r²SCAN run on Ni6Ga8Si [R-3] finished: elastic constant (C11) = 248 GPa, elastic constant (C12) = 102 GPa, elastic constant (C13) = 81.2 GPa, elastic constant (C33) = 314 GPa, elastic constant (C44) = 76.8 GPa, elastic constant (C14) = 0.1 GPa
r2SCAN+rVV10 run on Li3LuI6 [C2] finished: electron density of states mass = 2.2 m_e, effective density of conduction states at 300 K = 8.2e+19 per cm³, distance to the next conduction band = 0.11 eV, hole mass = 1.4 m_e, hole density of states mass = 3.6 m_e, effective density of valence states at 300 K = 1.7e+20 per cm³
r²SCAN run on Ag2Mg2TeO6 [C2/m] finished: electron density of states mass = 0.54 m_e, effective density of conduction states at 300 K = 9.9e+18 per cm³, distance to the next conduction band = 2.99 eV, hole mass = 1.9 m_e, hole density of states mass = 2.5 m_e, effective density of valence states at 300 K = 1e+20 per cm³
r2SCAN+U run on Co2Fe3Sb(PO4)6 [P1] finished: elastic constant (C24) = -6.7 GPa, elastic constant (C25) = -1.3 GPa, elastic constant (C26) = -16.3 GPa, elastic constant (C34) = -7.1 GPa, elastic constant (C35) = -12.8 GPa, elastic constant (C36) = -6.8 GPa
r2SCAN+rVV10 run on Rb2UPuSe6 [Fm-3m] finished: plasma frequency = 0.66 eV, rms Fermi velocity = 1.35 ×10⁵ m/s, resistivity times mean free path = 207 ×10⁻¹⁶ Ω m², spin polarisation of current = 100 %
r2SCAN+rVV10 run on Cs3ErSc2Te6 [C2/m] finished: electron density of states mass = 1.5 m_e, effective density of conduction states at 300 K = 4.4e+19 per cm³, distance to the next conduction band = 0.17 eV, hole mass = 0.48 m_e, hole density of states mass = 0.99 m_e, effective density of valence states at 300 K = 2.5e+19 per cm³
r²SCAN run on Pt5In3 [Cmmm] finished: unscreened plasma energy of free electrons = 4.83 eV, least unscreened plasma energy over polarisations = 3.54 eV, sunlight absorbed by an opaque piece = 41 %, daylight through a 10 nm film = 18 %, width of hyperbolic range = 0.00 eV, mean interband ε2 from 800 to 2500 nm = 29
r²SCAN run on SrY3Al8 [P3m1] finished: field gradient Vzz (Sr) = -0.61 ×10²¹ V/m², field gradient's asymmetry (Sr) = 0.00, quadrupole coupling size (Sr) = 4.51 MHz, highest NQR line (Sr) = 0.752 MHz